DFT results

crystal, space group, case, method, remark, Na-Cl bond length (most elongated bond of this type) under a tensile strain of 37.5% [Å], Na-Cl bond length (most elongated bond of this type) under a tensile strain of 40% [Å], Na-Cl bond length (most elongated bond of this type) under a tensile strain of 42.5% [Å], Na-Cl bond length (most elongated bond of this type) under a tensile strain of 45% [Å], Na-Cl bond length (most elongated bond of this type) under a tensile strain of 47.5% [Å], Na-Cl bond length (most elongated bond of this type) under a tensile strain of 50% [Å]
NaCl, Fm3̄m, under [111] uniaxial tensile stress, r2SCAN meta-GGA, past the first instability in r2SCAN, 3.146, 3.181, 3.215, 3.252, 3.290, 3.328